DFT results

## HfZrNi2Al2 in Amm2, -2% isotropic strain within the (001) plane
PBEsol results
mean atomic volume: 15 Å3/atom